Simulation summary

rutile TiO<sub>2</sub> with 1 Ti replaced by Y and 1 O by Cl in a supercell of 16 formula units, lowest-energy config. found, stress = 0, SG Cm
functional: r²SCAN+rVV10
remark: not checked against measurements; the rutile cell can't hold a distortion that may lower it
effective coordination number (ECN) of yttrium: 5.9
largest yttrium shift from the ideal position: 0.17 Å
largest oxygen shift from the ideal position: 0.33 Å
largest chlorine shift from the ideal position: 0.10 Å

antipolar Pbca Hf<sub>0.5</sub>Zr<sub>0.5</sub>O<sub>2</sub> co-doped with 3.12% Y on the cation sublattice and 1.56% F on the anion sublattice, unstressed, disorder represented by a single Zr<sub>16</sub>Hf<sub>15</sub>YO<sub>63</sub>F quasirandom cell
functional: r²SCAN+rVV10
effective CN of Y: 7.0
mean bond length around Y: 2.247 Å
effective CN of Hf: 6.9
mean bond length around Hf: 2.135 Å
effective CN of Zr: 6.8
mean bond length around Zr: 2.149 Å